Simulation summary

MACE-MPA-0 (machine-learned potential) run on TlYGe2N4 (I-4) finished: elastic stiffness constant C11 = 198.9 GPa, elastic stiffness constant C12 = 106.8 GPa, elastic stiffness constant C13 = 110.4 GPa, elastic stiffness constant C33 = 121.0 GPa, elastic stiffness constant C44 = -14.52 GPa
LDA run on Ni6PSn2 (P-62m), on the lattice of Ni6BSn2 finished: DOS(EF) = 0.200 states/eV per atom
PBE+U run on Sr3LaMn2O8 (Amm2) finished: volume = 13.7 Å³/atom
GGA-PBEsol run on ZrSn3Se8 (R-3m), on the lattice of ZrSn3S8 finished: avg. NN distance rNN = 2.661 Å, mean Se-site bond distance (CN = 3) = 2.678 Å